{"formula": "F⁻-induced Si–O bond scission in the SiO2 model cluster SiF3-OSi(OH)3 in water", "case": "6 further explicit waters, etchant at 1 mol/L, associative path", "xc": "LC-ωPBE-D3(BJ)/SMD//B3LYP-D4", "remark": "this method missed its lab check; in ωB97M-V/SMD it lies below a neighboring minimum, so is no barrier from that side", "ΔG(separated reactants → H-transfer TS3) at 25 °C [kJ mol⁻¹]": -29.9, "G(TS4) − G(separated reactants) for H transfer at 25 °C [kJ mol⁻¹]": -27.5}
{"formula": "reaction Rh(acac) + HF → RhH(acac)F in the gas phase", "case": "acac: acetylacetonate", "xc": "transition-state theory with Eckart tunneling on PW6B95-D3(BJ)//ωB97X-D3(BJ)", "remark": "the same calculation in ωB97M-V missed its lab check on rates; a ground state's spin is unsure; needs a change of spin, so may be far slower; another path, which needs no crossing of spins, may set the rate; may be far slower at low pressure", "log10 of the singlet-channel high-pressure limiting rate coefficient in cm³ molecule⁻¹ s⁻¹ at 100 °C": -13.3, "log10 of the singlet-channel high-pressure limiting rate coefficient in cm³ molecule⁻¹ s⁻¹ at 200 °C": -13.3, "log10 of the singlet-channel high-pressure limiting rate coefficient in cm³ molecule⁻¹ s⁻¹ at 300 °C": -13.3, "log10 of the singlet-channel high-pressure limiting rate coefficient in cm³ molecule⁻¹ s⁻¹ at 400 °C": -13.3}
{"formula": "fifth transition state in the aqueous cleavage of the Si-N bond of SiF3-NHSi(NH2)3 (a cluster model of silicon nitride) by HF with H3O⁺", "case": "3 further explicit waters, etchant at 1 mol/L, its parts already together, associative path; at this point: Si-N breaks", "xc": "ωB97M-V/SMD//B3LYP-D4", "Wiberg index of the scissile Si–N bond to the leaving group": 0.16, "IAO charge on the central Si atom [e]": 2.00, "IAO partial charge of the leaving nitrogen atom [e]": -0.99}
{"formula": "bare W(110)", "case": "band of the Mo-O stretch of O bonded to Mo and W (one mode per cell) at the reacting site after the step MoOCl4 → MoOCl3* + Cl*, 1.1 nm² cell", "xc": "r²SCAN+rVV10", "remark": "such values missed their lab check in r2SCAN+rVV10; the product may have lower forms", "harmonic frequency ω [cm⁻¹]": 468}
{"formula": "gaseous BMe2(dmae)", "case": "name: (2-dimethylaminoethoxy)dimethylborane", "xc": "binary-encounter-Bethe (BEB) theory on G0W0 levels//ωB97X-D3(BJ)", "remark": "not checked against measurements", "Maxwell-averaged electron ionisation rate coefficient ⟨σv⟩ at T_e = 2 eV [m³/s]": 4.9e-16, "Maxwell-averaged electron ionisation rate coefficient ⟨σv⟩ at T_e = 3 eV [m³/s]": 4.2e-15, "Maxwell-averaged electron ionisation rate coefficient ⟨σv⟩ at T_e = 5 eV [m³/s]": 2.9e-14, "Maxwell-averaged electron ionisation rate coefficient ⟨σv⟩ at T_e = 10 eV [m³/s]": 1.6e-13}
{"formula": "hydrolysis of the Ge–Si bond in the SiGe cluster model Ge(SiH3)(OH)2-SiH3 by H2O in aqueous solution", "case": "2 further explicit waters, in pure water, direct path with no adduct", "xc": "ωB97M-V/SMD//B3LYP-D4", "remark": "this method missed its lab check; ωB97M-V's barriers for Ge and SiGe are far above those from measured etch rates", "gas-phase electronic energy component of the Gibbs free energy of activation at 25 °C [kJ mol⁻¹]": 119.0, "implicit solvation term in ΔG‡ (25 °C) [kJ mol⁻¹]": -3.6, "ZPE correction to the activation free energy at 25 °C [kJ mol⁻¹]": 3.3, "thermal enthalpy part of the Gibbs energy barrier at 25 °C [kJ mol⁻¹]": -2.9, "entropic barrier −TΔS‡ at 25 °C [kJ mol⁻¹]": 48.0}
{"formula": "bare α-quartz SiO2(0001), closed by siloxane bridges", "case": "reaction Hf(NEtMe)4 → Hf(NEtMe)3* + NEtMe* (dissociative adsorption), 1.44 nm² cell", "xc": "ωB97M-V//r²SCAN+rVV10", "remark": "r2SCAN+rVV10 missed its lab check on barriers; another bond may react more easily; may be largely strain", "reverse activation energy [eV]": 0.02}
{"formula": "aluminium nitride", "case": "nearest-neighbor Ge(Al)–Ti(Al) pair, charge -1, spin 1/2, about Cs symmetry, nucleus: Al with 4 N at 1.80 to 1.91 Å, 3.05 Å from the atom with the most spin, mean of 2 alike", "xc": "DFT-HSE06", "e²qQ/h of ²⁷Al [MHz]": -6.52, "η_Q": 0.73, "Voronoi atomic spin population ρ [electrons]": 0.002}
{"formula": "β-Si3N4(0001) (OH: 6.0 nm⁻², NH: 6.0 nm⁻²)", "case": "band of the bend of NH bonded to two Si (the higher in wavenumber of 2 such; one mode per cell) at the reacting site before the step O-H* + Hf(NMe2)4 → O-Hf(NMe2)3* + HNMe2, 1.5 nm² cell", "xc": "DFT-PBEsol", "remark": "such values missed their lab check in r2SCAN+rVV10", "harmonic frequency ω [cm⁻¹]": 1165}
{"formula": "β-Ga2O3", "sg": "C2/m", "case": "Nb on Ga's site, charge +1, spin 1/2, on the Ga site with 6 O at a mean 2.00 Å, about Cs symmetry, nucleus: Ga with 6 O at 1.92 to 2.08 Å, 3.12 Å from the atom with the most spin, mean of 2 alike", "xc": "PBEsol on HSE06 geometries", "remark": "the isotropic part lacks core polarization", "isotropic hf interaction constant a of ⁶⁹Ga [MHz]": 379, "axial hyperfine coupling constant b of ⁶⁹Ga (with A∥ = a + 2b) [MHz]": 2.55}
{"formula": "reaction Ir(CH2CHCH2)3(g) → Ir(s) + 3 CH2CCH2(g) + 3/2 H2(g)", "xc": "RPBE//rev-vdW-DF2", "remark": "this method missed its lab check, putting depositions too far uphill", "electronic reaction energy ΔE_r [eV]": 2.78, "Gibbs free energy change at 200 °C for gaseous reactants and products each at 1 bar [eV]": -0.44, "Gibbs free energy change at 300 °C for gaseous reactants and products each at 1 bar [eV]": -1.00, "Gibbs free energy change at 400 °C for gaseous reactants and products each at 1 bar [eV]": -1.55}
{"formula": "amorphous phase of Ti54Si36O10", "case": "melt-quenched", "xc": "LDA on PBEsol geometries", "remark": "a learned potential made the glass", "density of states at the Fermi energy N(E_F) [states/(eV atom)]": 0.72}
{"formula": "a Si vacancy near the interface of pseudomorphic Ge on Si(001)", "case": "4.8 Å into the Si from interface 1, at a site bonded to 4 Si", "xc": "DFT-r2SCAN", "remark": "one site in one model; shallow levels aren't counted", "Fermi-level-independent charge state within the band gap of Ge [e]": -2}
{"formula": "aluminium arsenide", "case": "V(Al)-mediated Sn(Al) diffusion, path: the lowest for long-range travel, charge -2", "xc": "DFT-PBEsol", "remark": "a rival form or path lies close; not checked against measurements", "pressure derivative of the migration barrier, dE_m/dP [Å³]": 0.0, "strain derivative of the migration barrier for biaxial strain in the (001) plane (tensile positive), minimum over orientations [meV/%]": -62, "dE_m/dε for in-plane biaxial strain, (001) plane (ε > 0 in tension, max. over orientations) [meV/%]": 71, "smallest signed change in migration barrier per unit tensile strain over all orientations, uniaxial stress along [110] [meV/%]": -32, "highest change in migration barrier per unit tensile strain over all orientations, uniaxial stress along [110] [meV/%]": 48}
{"formula": "gas-phase dissociative electron attachment e⁻ + ScCl2(OtBu) → ScCl(OtBu)⁻ + Cl", "xc": "CCSD(T)//ωB97X-D3(BJ)", "remark": "not checked against measurements; spin-contaminated", "0 K thermochemical threshold energy [eV]": 4.19}
{"formula": "a single Ag adatom on bare CoSi2(111), ending in a Si-Co-Si trilayer", "xc": "transition-state theory on r²SCAN+rVV10", "remark": "this method missed its lab check on barriers", "k_hop per path along the easiest direction (T = 25 °C) [s⁻¹]": 35000, "k_hop per path along the easiest direction (T = 100 °C) [s⁻¹]": 1.4e+06, "k_hop per path along the easiest direction (T = 250 °C) [s⁻¹]": 1e+08, "k_hop per path along the easiest direction (T = 400 °C) [s⁻¹]": 1e+09}
{"formula": "a shorted capacitor of polar (Pca21) Hf0.5Zr0.5O2 (001) between W(110) electrodes", "case": "8 cation planes thick, ordered alloy, bcc W strained to fit the film, abrupt single-domain model, polarization counted from cubic fluorite, polarized from bottom to top, with one O moved from the film's outermost layer into the electrode at the bottom interface, one per 79 Å², neutral cell, planes counted from the interface that the polarization points away from", "xc": "r²SCAN+rVV10", "remark": "not checked against measurements", "defect-induced band shift in cation layer 1 with respect to the Fermi level [eV]": 0.04, "defect-induced band shift in cation layer 2 with respect to the Fermi level [eV]": -0.02, "defect-induced band shift in cation layer 3 with respect to the Fermi level [eV]": -0.04, "defect-induced band shift in cation layer 4 with respect to the Fermi level [eV]": -0.02, "defect-induced band shift in cation layer 5 with respect to the Fermi level [eV]": -0.01, "defect-induced band shift in cation layer 6 with respect to the Fermi level [eV]": -0.01}
{"formula": "RhAl", "sg": "Pm-3m", "case": "Si migration by the vacancy mechanism, on Al's site, paired with a vacancy of Al", "xc": "DFT-r2SCAN", "Q_Bader(Si), lowest-energy state [e]": 0.70, "local magnetic moment on Si in the most stable configuration [Bohr magnetons]": 0, "ΔV_rel (ground state) [Å³]": -7.9, "nearest silicon-rhodium separation in the lowest-energy state [Å]": 2.49, "nearest silicon-aluminum separation in the lowest-energy state [Å]": 2.99}
{"formula": "amorphous In-Zn oxide (In:Zn = 1:1)", "case": "Zn atom (bonded to 4 O; 3.87 Å from the defect) at interstitial H (charge +1; as a hydroxyl; nearest metals Zn at 2.5 Å, Zn at 2.5 Å, In at 2.6 Å, Zn at 2.9 Å and Zn at 2.9 Å)", "xc": "LAK on r²SCAN geometries", "remark": "such values missed their lab check; a learned potential made the glass", "nuclear quadrupole coupling constant C_Q of ⁶⁷Zn [MHz]": 26.7}
{"formula": "bare GaSb(110)", "case": "etch step *SbH + HBr(g) → Br (on 1 Ga) + *SbH-H (HBr splitting its H-Br bond; once the site has reacted with 1 HBr), 1.58 nm² cell", "xc": "r²SCAN+rVV10", "remark": "charges from the smooth valence density", "transition-state Bader charge q of the reacting gallium atom [e]": 0.52, "transition-state Bader charge q of the reacting antimony atom [e]": 0.09, "transition-state Bader charge q of the reacting bromine atom [e]": -0.40, "transition-state Bader charge q of the reacting hydrogen atom [e]": 0.01}
{"formula": "hexagonal boron nitride", "case": "nearest-neighbor Mg(B)–Mg(B) pair, at the measured lattice, charge -2, atom: Mg with 4 N at 1.92 to 2.15 Å, part of the defect", "xc": "PBEsol ΔSCF on r²SCAN geometries", "remark": "such values missed their lab check, which had only other elements; the frozen core may make Mg's shifts 10 to 20% too large", "Mg 2p binding energy minus that of magnesium substituting for boron in charge state -1 [eV]": 0.19}
{"formula": "Cu3Al", "sg": "Pmmn", "case": "freestanding (001) thin film (t = 1.34 nm), with the a axis shorter than b, 12 atomic layers, both faces Al/Cu-terminated and cut 0.77 Å above the next Cu layer, 300 K, current along [010]", "xc": "RPBE on rescaled r²SCAN geometries", "remark": "not checked against measurements", "ballistic-limit G/W (chemical potential shift Δμ = -0.2 eV) [G₀/nm]": 13.5, "ballistic-limit G/W (chemical potential shift Δμ = -0.1 eV) [G₀/nm]": 12.1, "ballistic-limit G/W (chemical potential shift Δμ = +0.1 eV) [G₀/nm]": 13.8, "ballistic-limit G/W (chemical potential shift Δμ = +0.2 eV) [G₀/nm]": 14.0}
{"formula": "shorted metal-ferroelectric-metal structure of Pca2_1 Hf0.5Zr0.5O2(001) with Mo(110) as top and bottom electrodes", "case": "8 cation planes thick, ordered alloy, bcc Mo strained to fit the film, abrupt single-domain model, polarization counted from cubic fluorite, with W in place of the metal of the electrode's first plane at its top interface", "xc": "TASK on r²SCAN+rVV10 geometries", "remark": "not checked against measurements", "up-minus-down polarization difference in n-type SBH, averaged over both electrodes [eV]": 0.25}
{"formula": "cobalt metal", "sg": "P6_3/mmc", "case": "under a constant hydrostatic tension of 2 GPa, in tension along [0001], other stresses relaxed, stress and strain counted from the hydrostatic state", "xc": "DFT-PBEsol", "remark": "past the first instability in PBEsol", "transverse strain ε_⊥ orthogonal to [2-1-10] and the load under an applied tensile strain of 12.5% [%]": -1.9, "transverse strain ε_⊥ orthogonal to [2-1-10] and the load under an applied tensile strain of 15% [%]": -2.1, "transverse strain ε_⊥ orthogonal to [2-1-10] and the load under an applied tensile strain of 17.5% [%]": -2.4, "transverse strain ε_⊥ orthogonal to [2-1-10] and the load under an applied tensile strain of 20% [%]": -2.6, "transverse strain ε_⊥ orthogonal to [2-1-10] and the load under an applied tensile strain of 22.5% [%]": -2.8, "transverse strain ε_⊥ orthogonal to [2-1-10] and the load under an applied tensile strain of 25% [%]": -3.0}